formula & symmetry & case & method & result & observed \\
\hline
Cu2HgGeSe2Te2 & Fmm2 & -0.8% biaxial strain in the (010) plane & r2SCAN meta-GGA & cell length a 8.410 Å; lattice constant b 8.567 Å; unit-cell parameter c 11.40 Å; D$_{calc}$ 6.579 g/cc; average nearest-neighbor distance 2.496 Å; shortest Te nearest-neighbour distance 2.544 Å & - \\
HfZrCN & No. 160 & - & r2SCAN meta-GGA & cell length a 3.264 Å; unit-cell parameter c 16.02 Å; D$_{calc}$ 9.967 g/cc; average nearest-neighbor distance 2.296 Å & - \\
Na3NbSe4 & I-43m & - & GGA-PBEsol & cell length a 7.352 Å; D$_{calc}$ 3.992 g/cc; average nearest-neighbor distance 2.639 Å & - \\
A15 Mo$_{3}$Ir & - & uniaxial strain ∥ [111]: -2% & r2SCAN meta-GGA & cell length a 4.958 Å; D$_{calc}$ 13.09 g/cc; average nearest-neighbor distance 2.548 Å; shortest Ir nearest-neighbour distance 2.756 Å; first-shell Ir bond distance (max.) 2.787 Å; mean transverse strain ε$_{trans}$ 0.726 % & unstrained Mo3Ir (A15, Pm-3n): a = 4.97 Å \\